An O atom (bonded to 3 Ga and 1 Zn; to 2 Ga and 1 Zn without the defect; 2.39 Å from the defect) at an O vacancy holding two H (charge 0; as two H on metals; the missing O was bonded to 2 Ga and 2 Zn; nearest metals Zn at 1.7 Å, Ga at 2.0 Å, Ga at 2.2 Å, Zn at 2.4 Å and Zn at 3.5 Å) in amorphous ternary oxide containing gallium and zinc in a mole ratio of 2 to 1 was studied in r2SCAN meta-GGA (remark: such values missed their lab check; a learned potential made the glass), where its nuclear quadrupole coupling constant C_Q of ¹⁷O equals 3.27 MHz and its asymmetry parameter η of the electric field gradient tensor equals 0.66.